Simulation summary

## MgHfZrCN2 [P3m1], (01-13) surface
r²SCAN results
surface energy: 1.70 J/m2

## (102) Tl2Cd23Be5S30 surface [P1, no. 1]
r²SCAN results
surface energy: 0.53 J/m2